Calculated properties

DFT-HSE06 run on La8As3Se5 (R-3m, #166), substitutional Br on the Se site (site 1 of 3), substitution level 1/10 finished: energy of substitution = 1.43 eV
DFT-HSE06 run on AgGa2Se4 (I-4, #82), substitutional Al on the Ga site (site 1 of 2), substitution level 1/10 (remark: doubtful: it relaxed to a cell whose proportions differ from the given one's by over 8%) finished: energy of substitution = -0.70 eV
DFT-HSE06 run on HfCoSi (Pnma, #62), substitutional Ag on the Hf site, substitution level 1/8 finished: energy of substitution = 2.83 eV
PET-OMAD-S (machine-learned potential) run on In5GaAs5Sb (Cm, #8), substitutional S on the As site (site 1 of 5), substitution level 1/15 finished: energy of substitution = -0.51 eV
r2SCAN+SOC run on Ca5Ge3 (I4/mcm, #140), substitutional As on the Ge site (9-fold site), substitution level 1/12 finished: energy of substitution = -1.34 eV
DFT-HSE06 run on PdPbF6 (R-3), Cl substituting for F, 1 in 24 finished: energy of substitution = 1.57 eV
vdW-DF3-opt1 run on L12 Au3Cu, substitutional Re on the Cu site, substitution level 1/8 (remark: doubtful: it includes the strain energy of another functional's geometry) finished: energy of substitution = 2.95 eV
DFT-PBEsol run on Ba2Bi2O2Se3 (C2/m, #12), substitutional Sn on the Bi site, substitution level 1/6 (remark: doubtful) finished: energy of substitution = 0.28 eV
r2SCAN+SOC run on Hf6PdIn2 (P-62m, #189), substitutional Cd on the In site, substitution level 1/6 (remark: doubtful: it includes the strain energy of another functional's geometry) finished: energy of substitution = 0.87 eV
DFT-HSE06 run on GeSi3 (P-4m2), Sn substituting for Si (site 3 of 4), 1 in 24 (remark: doubtful: it includes the strain energy of another functional's geometry) finished: energy of substitution = 0.55 eV
rMS-RPBEl run on ordered Mg0.5Cd0.5Se (P-4m2, #115), substitutional As on the Se site, substitution level 1/16 (remark: doubtful: it includes the strain energy of another functional's geometry) finished: energy of substitution = 2.48 eV
DFT-PBEsol run on hexagonal LiO (P6_3/mmc, #194), substitutional Ge on the O site, substitution level 1/16 finished: energy of substitution = -1.68 eV